{"formula": "Ba4PtBi2", "sg": "I-42d, #122", "case": "(1 0 0) surface", "xc": "r2SCAN+rVV10", "specific surface energy [J m⁻²]": 0.55}
{"formula": "Al6Sb4Te3", "sg": "Imm2, #44", "case": "(1 0 0) surface", "xc": "r2SCAN+rVV10", "specific surface energy [J m⁻²]": 0.65}
{"formula": "chalcopyrite ZnGeSb2", "case": "(1 1 2) surface", "xc": "r2SCAN", "remark": "may be polar", "specific surface energy [J m⁻²]": 0.60}
{"formula": "Lu6RhN4", "sg": "I4/mmm", "case": "(110) surface", "xc": "r2SCAN", "specific surface energy [J m⁻²]": 1.25}
{"formula": "Zn2SiS2", "sg": "Cm, #8", "case": "(0 0 1) surface", "xc": "r2SCAN", "specific surface energy [J m⁻²]": 0.84}
{"formula": "CrB2", "sg": "P63/mmc, #194", "case": "(10-10) surface, no spin", "xc": "r2SCAN", "specific surface energy [J m⁻²]": 2.84}
{"formula": "LaYIn2Bi4", "sg": "Pm, #6", "case": "(1 1 -1) surface", "xc": "r2SCAN+rVV10", "specific surface energy [J m⁻²]": 0.72}
{"formula": "CuAl4As3TeSe", "sg": "Imm2, #44", "case": "(1 0 0) surface", "xc": "r2SCAN", "specific surface energy [J m⁻²]": 0.71}
{"formula": "NbGe2", "sg": "Fddd, #70", "case": "(0 1 1) surface", "xc": "r2SCAN", "specific surface energy [J m⁻²]": 1.46}
{"formula": "Zr6N5", "sg": "R-3m, #166", "case": "(01-18) surface", "xc": "r2SCAN", "specific surface energy [J m⁻²]": 1.85}
{"formula": "TiPdSn", "sg": "P63mc, #186", "case": "(10-13) surface", "xc": "r2SCAN", "remark": "may be polar", "specific surface energy [J m⁻²]": 1.72}
{"formula": "RhIrTeO6", "sg": "P42nm, #102", "case": "(1 1 0) surface", "xc": "r2SCAN", "specific surface energy [J m⁻²]": 0.88}
{"formula": "CuC2N3", "sg": "Cmcm, #63", "case": "(1 0 0) surface", "xc": "r2SCAN+rVV10", "specific surface energy [J m⁻²]": 0.19}
{"formula": "GeTe2", "sg": "I41/acd, #142", "case": "(1 0 2) surface", "xc": "r2SCAN", "specific surface energy [J m⁻²]": 0.22}
{"formula": "Mo2F", "sg": "P-3m1", "case": "(01-14) surface", "xc": "r2SCAN", "specific surface energy [J m⁻²]": 0.20}
{"formula": "ScAsS", "sg": "P3m1, #156", "case": "(0001) surface", "xc": "r2SCAN", "specific surface energy [J m⁻²]": 0.05}
{"formula": "Nb2Ni", "sg": "I4/mcm, #140", "case": "(1 1 0) surface, no spin", "xc": "r2SCAN", "specific surface energy [J m⁻²]": 2.58}
{"formula": "Mg4B6O12Te", "sg": "I-43m", "case": "(100) surface", "xc": "r2SCAN", "specific surface energy [J m⁻²]": 1.37}
{"formula": "BeGaAsTe", "sg": "Pmn21, #31", "case": "(0 1 0) surface", "xc": "r2SCAN+rVV10", "specific surface energy [J m⁻²]": 0.49}
{"formula": "La12Ni5Bi", "sg": "Immm, #71", "case": "(1 1 0) surface, no spin", "xc": "r2SCAN", "specific surface energy [J m⁻²]": 0.73}
{"formula": "Dy3Er3Pb2B2", "sg": "Amm2, #38", "case": "(0 1 3) surface", "xc": "r2SCAN", "specific surface energy [J m⁻²]": 1.00}
{"formula": "Mg2CdZnSe4", "sg": "I-42m, #121", "case": "(1 0 3) surface", "xc": "r2SCAN+rVV10", "specific surface energy [J m⁻²]": 0.71}
{"formula": "orthorhombic Y2TiO5", "sg": "Pnma", "case": "(110) surface", "xc": "r2SCAN", "specific surface energy [J m⁻²]": 1.07}
{"formula": "Cd2TeSe", "sg": "I-42d", "case": "(110) surface", "xc": "r2SCAN+rVV10", "specific surface energy [J m⁻²]": 0.41}